Simulation summary

When the gas-phase ion-pair formation e⁻ + Ir(C5Me5)(C2H4) → Ir(C5Me5)⁻ + C2H4⁺ + e⁻ is calculated with PBE0-D3(BJ)//ωB97X-D3(BJ) (remark: not checked against measurements), the thermochemical onset at 0 K is 12.44 eV.
When the gas-phase dissociative electron attachment e⁻ + 4-ClC6H4NH2 → C6H4Cl⁻ (SMILES Clc1cc[c]cc1) + NH2 (parent molecule: 4-chloroaniline) is calculated with r²SCAN-D4//ωB97X-D3(BJ) (remark: not checked against measurements), the thermochemical onset at 0 K is 2.99 eV.
We ran B2GP-PLYP-D3(BJ)//ωB97X-D3(BJ) on the NiH⁺ + O + 2e⁻ channel in electron ionization of gaseous Ni(O)H (remark: not checked against measurements; a ground state's spin is unsure) and found that its thermochemical onset at 0 K is 11.26 eV.
When the gas-phase dissociative ionization e⁻ + ZnMe2(py) → ZnMe2 + pyridine⁺ + 2 e⁻ (py: pyridine) is calculated with PBE0-D3(BJ)//ωB97X-D3(BJ) (remark: not checked against measurements), the thermochemical onset at 0 K is 9.32 eV.
When ion-pair production in the gas phase (e + Zn(SiCl3)Cl → SiCl3⁺ + ZnCl⁻ + e) is calculated with B2GP-PLYP-D3(BJ)//ωB97X-D3(BJ) (remark: not checked against measurements), the thermochemical onset at 0 K is 8.76 eV.
When the gas-phase ion-pair formation e⁻ + nPrNH2 → C2H5⁻ + CH2NH2⁺ + e⁻ (parent molecule: propylamine) is calculated with CCSD(T)//ωB97X-D3(BJ) (remark: not checked against measurements), the thermochemical onset at 0 K is 9.90 eV.
We ran PBE0-D3(BJ)//ωB97X-D3(BJ) on the gas-phase ion-pair formation e⁻ + Ru(allyl)Cl(CO)2 → Ru(allyl)Cl(CO)⁻ + CO⁺ + e⁻ (remark: not checked against measurements) and found that its thermochemical onset at 0 K is 13.56 eV.
When the gas-phase dissociative electron attachment e⁻ + SiH2(SMe) → SiH(SMe)⁻ + H is calculated with ωB97M-V//ωB97X-D3(BJ) (remark: not checked against measurements), the thermochemical onset at 0 K is 1.50 eV.
When the gas-phase ion-pair formation e⁻ + tBuBr → tBu⁺ + Br⁻ + e⁻ (parent molecule: tert-butyl bromide) is calculated with r²SCAN-D4//ωB97X-D3(BJ) (remark: not checked against measurements), the thermochemical onset at 0 K is 6.22 eV.
When the gas-phase dissociative ionization e⁻ + ZnMe(O2CH) → ZnMe + O2CH⁺ (rearranged) + 2 e⁻ is calculated with ωB97M-V//ωB97X-D3(BJ) (remark: not checked against measurements), the thermochemical onset at 0 K is 12.13 eV.
We ran B2GP-PLYP-D3(BJ)//ωB97X-D3(BJ) on the MoCl4⁺ + I + 2e⁻ channel in electron ionization of gaseous MoCl4I (remark: not checked against measurements) and found that its thermochemical onset at 0 K is 9.59 eV.
We ran ωB97M-V//ωB97X-D3(BJ) on the gas-phase ion-pair formation e⁻ + HfCl2(OH)2 → HfCl2(OH)⁺ + OH⁻ + e⁻ (remark: not checked against measurements) and found that its thermochemical onset at 0 K is 11.38 eV.
We ran r²SCAN-D4//ωB97X-D3(BJ) on the dissociative (e,2e) reaction of gas-phase GeF2Cl leading to neutral GeFCl and the F⁺ ion (remark: not checked against measurements) and found that its thermochemical onset at 0 K is 20.75 eV.
When the gas-phase dissociative electron attachment e⁻ + TeO2F2 → TeOF2⁻ + O is calculated with CCSD(T)//ωB97X-D3(BJ) (remark: not checked against measurements), the thermochemical onset at 0 K is 0.09 eV.
When the gas-phase dissociative electron attachment e⁻ + GeCl3(NHMe) → GeCl2(NHMe)⁻ + Cl is calculated with ωB97M-V//ωB97X-D3(BJ) (remark: not checked against measurements), the thermochemical onset at 0 K is 0.72 eV.
When electron-induced heterolytic cleavage of gas-phase IrH into the Ir cation and the H anion is calculated with B2GP-PLYP-D3(BJ)//ωB97X-D3(BJ) (remark: not checked against measurements; includes a large, rough spin-orbit shift; a ground state's spin is unsure), the thermochemical onset at 0 K is 11.25 eV.
We ran ωB97M-V//ωB97X-D3(BJ) on the gas-phase ion-pair formation e⁻ + Hthd → (CH3)3CCCHC(O)C(CH3)3⁺ + OH⁻ + e⁻ (parent molecule: 2,2,6,6-tetramethyl-3,5-heptanedione (enol)) (remark: not checked against measurements) and found that its thermochemical onset at 0 K is 10.33 eV.
We ran CCSD(T)//ωB97X-D3(BJ) on the gas-phase ion-pair formation e⁻ + Me2CO → CH3C(O)CH2⁺ (rearranged) + H⁻ + e⁻ (parent molecule: acetone) (remark: not checked against measurements) and found that its thermochemical onset at 0 K is 10.11 eV.
We ran PBE0-D3(BJ)//ωB97X-D3(BJ) on ion-pair production in the gas phase (e + WOCl3 → WCl3⁺ + O⁻ + e) (remark: not checked against measurements; a ground state's spin is unsure) and found that its thermochemical onset at 0 K is 13.69 eV.
When the gas-phase dissociative electron attachment e⁻ + BMe2I → BMe2⁻ + I is calculated with r²SCAN-D4//ωB97X-D3(BJ) (remark: not checked against measurements), the thermochemical onset at 0 K is 3.74 eV.
When the gas-phase dissociative electron attachment e⁻ + Ti(CF3)(OMe)3 → Ti(CF3)(OMe)2⁻ (rearranged) + OCH3 is calculated with B2GP-PLYP-D3(BJ)//ωB97X-D3(BJ) (remark: not checked against measurements), the thermochemical onset at 0 K is 2.00 eV.
When the LaF2⁺ + F + 2e⁻ channel in electron ionization of gaseous LaF3 is calculated with CCSD(T)//ωB97X-D3(BJ) (remark: not checked against measurements), the thermochemical onset at 0 K is 12.29 eV.
When the gas-phase dissociative ionization e⁻ + CF3SF5 → SF5CF2 + F⁺ + 2 e⁻ (parent molecule: trifluoromethylsulfur pentafluoride) is calculated with ωB97M-V//ωB97X-D3(BJ) (remark: not checked against measurements), the thermochemical onset at 0 K is 22.70 eV.
When the gas-phase dissociative ionization e⁻ + BClI → BI⁺ + Cl + 2 e⁻ is calculated with PBE0-D3(BJ)//ωB97X-D3(BJ) (remark: not checked against measurements), the thermochemical onset at 0 K is 13.05 eV.
We ran r²SCAN-D4//ωB97X-D3(BJ) on the reaction Sc(NH2)(g) + e⁻ → Sc⁺(g) + NH2(g) + 2e⁻ (remark: not checked against measurements; an electronic state is unsure) and found that its thermochemical onset at 0 K is 9.93 eV.
When the gas-phase dissociative electron attachment e⁻ + Me2SO2 → CH3SO2CH2⁻ + H (parent molecule: dimethyl sulfone) is calculated with B2GP-PLYP-D3(BJ)//ωB97X-D3(BJ) (remark: not checked against measurements), the thermochemical onset at 0 K is 2.30 eV.
We ran r²SCAN-D4//ωB97X-D3(BJ) on the ZnH⁺ + H + 2e⁻ channel in electron ionization of gaseous ZnH2 (remark: not checked against measurements) and found that its thermochemical onset at 0 K is 11.38 eV.
We ran B2GP-PLYP-D3(BJ)//ωB97X-D3(BJ) on the gas-phase ion-pair formation e⁻ + SeMe(SMe) → Se(SMe)⁻ + CH3⁺ + e⁻ (remark: not checked against measurements) and found that its thermochemical onset at 0 K is 10.22 eV.
We ran ωB97M-V//ωB97X-D3(BJ) on the gas-phase dissociative ionization e⁻ + SiHFBrI → SiHFBr⁺ + I + 2 e⁻ (remark: not checked against measurements) and found that its thermochemical onset at 0 K is 11.01 eV.
We ran PBE0-D3(BJ)//ωB97X-D3(BJ) on the polar dissociation of an isolated NbH5 molecule by electron impact to isomerized NbH4⁺ and H⁻ (remark: not checked against measurements) and found that its thermochemical onset at 0 K is 9.30 eV.
When ion-pair production in the gas phase (e + WBr4 → WBr3⁺ + Br⁻ + e) is calculated with CCSD(T)//ωB97X-D3(BJ) (remark: not checked against measurements; a ground state's spin is unsure), the thermochemical onset at 0 K is 7.91 eV.
We ran PBE0-D3(BJ)//ωB97X-D3(BJ) on the production of OH⁻ plus TiO(OH) by dissociative attachment of a free electron to vapor-phase TiO(OH)2 (remark: not checked against measurements) and found that its thermochemical onset at 0 K is 3.56 eV.